First-principles data

Within r2SCAN, NbRh2Au [P4/mmm] is found to have an electric field gradient V_zz at Au of -6.59 ×10²¹ V/m², an electric field gradient asymmetry η at the gold nucleus of 0.00, a magnitude of the Au quadrupole coupling constant of 87.1 MHz and an Au NQR frequency ν_NQR (highest line) of 43.5 MHz. Within r2SCAN with HSE06 band edges, Mn incorporated on the Mg sublattice in GaMg2AgS4 [I-42m] is found to have a (0/+1) defect level above the top of the valence band of 0.47 eV. Within r2SCAN+rVV10, AuBa4SbI2 [P2/m] is found to have a magnetic moment of 0.00 μB per atom. K2Na3OsO6 [C2/m] was studied in r2SCAN, where its electric field gradient V_zz at Os equals 15.3 ×10²¹ V/m² and its electric field gradient asymmetry η at the osmium nucleus equals 0.42. Within r2SCAN+rVV10, NpPdBaTe3 [P21/m] is found to have a N(E_F) with SOC of 0.39 per eV per atom. Within r2SCAN, Sn2PtMg [P21/m] is found to have an electric field gradient V_zz at Pt of 1.87 ×10²¹ V/m² and an electric field gradient asymmetry η at the platinum nucleus of 0.41. AuRb2F [Pnma] was studied in r2SCAN+rVV10, where its electric field gradient V_zz at Au equals -2.46 ×10²¹ V/m², its electric field gradient asymmetry η at the gold nucleus equals 0.21, its magnitude of the Au quadrupole coupling constant equals 32.6 MHz and its Au NQR frequency ν_NQR (highest line) equals 16.4 MHz. Within r2SCAN+SOC, Ga2MnTi6 [P-62m] is found to have a m_L(Mn) with spins along the c direction of 0.011 μB and an orbital moment μ_L of Mn for b-axis magnetisation of 0.006 μB.